InRbO₂ (101̄4) (R3̄m, rhombohedral) by the study of adsorption in HSE06+D4 (starting from r²SCAN's structures) → adsorption energy of CO by HSE06+D4 -1.01 eV
PtGe₂Si₃As₂ (011) (P1̄, triclinic), slab: large by the study of adsorption in HSE06+D4 (starting from r²SCAN+rVV10's structures) → adsorption energy of CO by HSE06+D4 -1.10 eV
La2Se3 (Pnma), (100) surface, slab: large by the study of adsorption in HSE06+D4 (starting from r²SCAN+rVV10's structures) → adsorption energy of CO by HSE06+D4 -0.54 eV
Nb₃I₆F (010) (Cmce, orthorhombic), slab: large by the study of adsorption in HSE06+D4 (starting from r²SCAN+rVV10's structures) → adsorption energy of CO by HSE06+D4 -0.95 eV
Cu2Ga2GeSiS8 (C2), (100) surface, slab: large by the study of adsorption in HSE06+D4 (starting from r²SCAN's structures) → adsorption energy of CO by HSE06+D4 -0.69 eV
galaxite (Al₂MnO₄), (100) facet, slab: large by the study of adsorption in HSE06+D4 (starting from r²SCAN's structures) → adsorption energy of CO by HSE06+D4 -0.60 eV
CuAg5 (P-62m), (11-21) surface by the study of adsorption in HSE06+D4 (starting from r²SCAN's structures) → adsorption energy of CO by HSE06+D4 -0.86 eV
TiSmO₂N (010) (Pmn2₁, orthorhombic) by the study of adsorption in HSE06+D4 (starting from r²SCAN's structures) → adsorption energy of CO by HSE06+D4 -1.09 eV